First-principles data

## Zn6S3Se2Te [No. 156], +1.5% biaxial strain in the (0001) plane
HSE06 results
a-axis lattice constant: 4.044 Å
cell parameter along the c axis: 19.44 Å
crystallographic density D_x: 4.669 g/cm³
average nearest-neighbor distance ⟨d_NN⟩: 2.414 Å
shortest center-to-vertex distance in the Zn coordination polyhedron: 2.356 Å
first-shell Zn bond distance (max.): 2.661 Å

## NaLiSO4 [I-4]
r2SCAN results
m_e*: 0.60 mₑ

## VRuPtAu [No. 47], +3% biaxial strain in the (100) plane
r2SCAN results
remark: doubtful
lowest optical phonon frequency at Γ (imaginary shown as negative): 74.11 cm-1

## AuPt [No. 187]
r2SCAN+rVV10 results
calculated E_g: 0.00 eV
measured: Au0.5Pt0.5 (alloy): band gap = 0 eV (metallic, no gap)